DFT results

Task: estimate the LAK on r2SCAN geometries result for an In atom (neighbours O at 2.05, 2.10, 2.15, 2.17 and 2.37 Å; nearest metal Ga at 3.03 Å; 4.1 Å from the defect) at an O vacancy holding one H (charge 0; as H on metal; the missing O was bonded to 1 In, 1 Ga and 1 Zn; nearest metals Zn at 1.7 Å, In at 2.0 Å, Ga at 2.4 Å, Ga at 3.4 Å and Ga at 3.6 Å) in non-crystalline InGaZnO4 formed by cooling at 3 kelvin per picosecond (remark: not checked against measurements; a learned potential made the glass; the isotropic part lacks core polarization; this form is never the stable one in HSE06).
Answer: a_iso(¹¹⁵In) 30.8 MHz, ¹¹⁵In A-tensor principal value (smallest by absolute value) 30.2 MHz, middle eigenvalue of the In-115 hyperfine matrix (ordered by magnitude) 30.4 MHz and ¹¹⁵In hyperfine coupling tensor principal component (largest in magnitude) 31.8 MHz

Q: What does PBEsol give for polar Pca2₁ ZrO2 with cation-site fractions of 6.25% Ga and 6.25% Ta (fully relaxed Zr28Ga2Ta2O64 supercell, one special quasi-random structure) (remark: not checked against measurements)?
A: The average high-frequency dielectric constant ε_∞ is 5.52.

Q: What does HSE06-D3(BJ)//r2SCAN+rVV10 give for the etch step *Al + *OH + HF(g) → *Al-F + H2O(g) (HF turning OH into H2O; once the site has reacted with 1 HF) on α-Al2O3 (0001), clean surface (cell area 1.37 nm²) (remark: not checked against measurements; a better way to the gas may need less; a surface atom is also pulled from its site)?
A: The desorption energy of the volatile product is 1.27 eV.

Task: estimate the RPBE//r2SCAN+rVV10 result for the Mo(100) surface carrying 10.1 adsorbed fluorine atoms per nm², with no termination before adsorption (cell area 0.79 nm²) (remark: r2SCAN+rVV10 missed its lab check on level shifts; r2SCAN+rVV10's magnetism here may be an artefact).
Answer: surface work function 5.60 eV and ΔΦ relative to the unmodified surface 1.69 eV

Q: What does rev-vdW-DF2 give for Ta(HBr)(NH2)Br2* decomposition to Ta(NH2)Br2* and HBr* over the N-terminated (10-11) facet of epsilon-TaN (remark: this method puts whole depositions too far uphill)?
A: The reaction energy with each species adsorbed separately is -0.49 eV.

Task: estimate the r2SCAN + Boltzmann transport with a constant mean free path result for Tl2PdSr in Cmcm (r2SCAN-optimized geometry with lattice parameters a < c < b) (remark: this method missed its lab check).
Answer: apparent Hall density at T = 295 K based on the magnitude of the average R_H 3.87 ×10²² cm⁻³ and Hall mobility at 295 K normalized to a 1 nm mean free path 1.01 cm²/Vs

Q: What does PBE0-D3(BJ) give for gaseous GeMe3(tBu)?
A: The shortest Ge–C bond distance between the central atom and a ligand is 1.955 Å, the longest Ge–C coordination distance at the Ge center is 1.983 Å, the IAO atomic charge at the Ge centre is 0.98 e and the Bader charge of the central Ge atom is 1.58 e.

Q: What does PBEsol give for wurtzite AlN alloyed with Ca and Si at 16.7% and 16.7% of the cation sites, respectively ((0001) film, biaxial strain ε = +1%, one Al32Ca8Si8N48 quasirandom cell, no domain walls) (remark: the same calculation in r2SCAN+rVV10 missed its lab check)?
A: The d33,f (clamped film, out-of-plane) is 5.38 pm/V.

Task: estimate the harmonic transition-state theory on r2SCAN+rVV10//rev-vdW-DF2 result for Al(CH3)2ClI* ⟶ Al(CH3)2I* + Cl* at the Al-terminated (110) facet of γ-phase TiAl (remark: the same calculation in rev-vdW-DF2 missed its lab check on barriers; a lower path, on which other bonds change too, may exist; the slab's lower magnetic state isn't used; a reactant or product has no intact minimum; further bonds break past the saddle).
Answer: log10 k_f(200 °C) in s⁻¹ 3.5, log10 k_f(300 °C) in s⁻¹ 5.2 and log10 k_f(400 °C) in s⁻¹ 6.4

Q: What does optB88-vdW//rev-vdW-DF2 give for the reaction SiOH* → OH* + Si* on Ru/Si-terminated CsCl-type RuSi(110) (remark: not checked against measurements)?
A: The reaction energy with each species adsorbed separately is 0.92 eV.

Q: What does PBEsol at r2SCAN's lattice give for Sc on Hf's site next to interstitial H in HfZrO4 in Pc (polar orthorhombic phase, Hf and Zr in alternate (001) planes, charge +1, C1 symmetry, local vibrational mode: the highest of 3, mainly a stretch of O-H)?
A: The harmonic vibrational frequency is 3277 cm⁻¹.

Q: What does DD-PBE0 on HSE06 geometries give for a Cu atom occupying a Zn lattice site paired with a Zn vacancy in wurtzite ZnO in P6_3mc (charge -1, spin 1, about Cs symmetry, nucleus: Zn with 4 O at 1.96 to 2.01 Å, 3.28 Å from the atom with the most spin, mean of 2 alike) (remark: the isotropic part lacks core polarization)?
A: The isotropic hyperfine coupling constant of ⁶⁷Zn is -2.44 MHz and the ⁶⁷Zn dipolar hyperfine coupling T (A∥ = a_iso + 2T) is -0.24 MHz.

Q: What does HSE06 on r2SCAN geometries give for an O atom (bonded to 4 Ga; 2.90 Å from the defect) at an O vacancy (charge +2; the missing O was bonded to 3 Ga; nearest metals Ga at 2.3 Å, Ga at 2.4 Å, Ga at 2.7 Å, Ga at 3.0 Å and Ga at 3.3 Å) in Ga2O3 (amorphous) (remark: such values missed their lab check; a learned potential made the glass)?
A: The ¹⁷O NMR quadrupolar coupling parameter C_Q is 3.25 MHz.

Task: estimate the HSE06-D3(BJ)//r2SCAN+rVV10 result for bis(cyclopentadienyl)dihydridomolybdenum adsorbed on AlN(0001) with 3/4 ML NH2 and 1/4 ML NH3 on the top-layer Al atoms (supercell area of 1.00 nm²) (remark: not checked against measurements; the polar slab has an unscreened field).
Answer: molecular adsorption energy (negative if bound) -0.74 eV

Task: estimate the ωB97M-V//ωB97X-D3(BJ) result for the gas-phase dissociation Hthd⁺ → (CH3)3CC(O)CHC(OH)C(CH2)(CH3)2 + H⁺ (parent molecule: 2,2,6,6-tetramethyl-3,5-heptanedione (enol)) (remark: not checked against measurements).
Answer: dissociation energy at 0 K 9.48 eV

Task: estimate the RPBE on r2SCAN geometries result for Ir on Ni's site in amorphous Ni55W45 (mean over sites) (remark: not checked against measurements; a learned potential made the glass; sites were chosen for an easy hop of the host's atom).
Answer: binding energy to a neighboring Ni vacancy (positive = attractive) 0.08 eV and activation barrier for a jump into an adjacent vacant Ni site 0.86 eV